Simulation summary

Within rVV10, C₅₀H₄₈N₆Se₂ (#2) is found to have a lowest optical-branch frequency at the BZ center (negative for an imaginary mode) of 34.12 cm^-1.